DFT results

1. Cu6Ni [C2/m, monoclinic], +1.5% strain applied along the [010] axis: DFT-LDA electronic DOS in a window of about ±0.2 eV centered on the Fermi energy 0.419 states/eV per atom
2. CrFe2S4 [Cm, monoclinic]: r2SCAN meta-GGA (remark: doubtful: the cells may be in different spin or electronic states, so their differences needn't come from the stated change) magnetic moment 1.4 μB/atom
3. Cu2La3Li4 [C2/m, monoclinic]: r2SCAN+SOC electronic DOS in a window of about ±0.2 eV centered on the Fermi energy 0.721 states/eV per atom
4. BiPTi2 [P6_3/mmc, hexagonal]: vdW-DF2 bulk modulus B_0 85 GPa
5. Cd5Sn3 [P4/mmm]: WC electronic DOS in a window of about ±0.2 eV centered on the Fermi energy 0.417 states/eV per atom
6. H6PdSr [R-3m, rhombohedral]: r2SCAN meta-GGA absorption edge at α = 10 μm⁻¹ 2.978 eV, reflectance at 589 nm 18.86 %, refractive index at 589 nm 2.535, k (589 nm) 0.000, refractive index at 193 nm 1.533, k (193 nm) 0.899
7. BaCaNH [P63mc]: LAK volume 20 Å^3/atom
8. CsRbAgBi [P21/m]: MACE-MPA-0 (machine-learned potential) formation energy per atom -0.3 eV per atom
9. Cd2Fe3Zn [P4/mmm, tetragonal]: HSE06 hybrid DFT (remark: doubtful: it includes the strain energy of another functional's geometry) formation energy per atom 0.2 eV per atom
10. Ca2MnO6Sb [C2/m, monoclinic], [001], [010] shear strain component = +3.6%: HSE06 hybrid DFT (remark: not the ground state) direction-averaged hole mass m_h (harmonic mean) 1.113 m_0, maximum local spin moment 3.459 μ_B, strain energy 4.233 meV/atom, shearing stress 3.189 GPa
11. Ag4Ca2Ga3Mg [P-4m2, tetragonal]: PET-MAD-S 1.6 (machine-learned potential) Voigt–Reuss–Hill shear modulus 13.41 GPa, VRH-averaged elastic modulus E 37.48 GPa, elastic constant C11 62.15 GPa, elastic constant C12 56.55 GPa, elastic constant C13 58.79 GPa, elastic constant C33 84.61 GPa
12. Ge2MnNiSr [F222, orthorhombic], I-4m2-ordered: SOGGA electronic DOS in a window of about ±0.4 eV centered on the Fermi energy 0.624 states/eV per atom, near-E_F spin polarization 11.78 %, maximum local spin moment 3.078 μ_B